monoclinic C$_5$H$_{11}$ClN$_4$O (space group P2$_1$) by r2SCAN+rVV10 -> absolute value of the nuclear quadrupole coupling constant of chlorine 6.13 MHz, Cl NQR frequency ν$_{NQR}$ (highest line) 3.20 MHz
Sr2In3Al (space group Cm) by r²SCAN (remark: metallic, and in good metals electrons carry most of the heat) -> electronic thermal conductivity κ$_e$ at 300 K estimated using the Wiedemann-Franz law 18 W/m·K, B/G ratio 1.55, speed of sound (longitudinal) 3.82 km/s, speed of sound (transverse waves) 2.25 km/s, average sound speed v$_{avg}$ 2.50 km/s, Debye temperature 243 K, minimal lattice thermal conductivity (k$_{min}$) 0.50 W/m·K
monoclinic CsNb$_2$PS$_{10}$ (space group Pc) by r2SCAN+rVV10 -> atomic volume 24.3 Å³/atom
cubic CeRhTe (space group F-43m) by r²SCAN -> Ce local moment 0.94 Bohr magnetons, Rh local moment -0.05 Bohr magnetons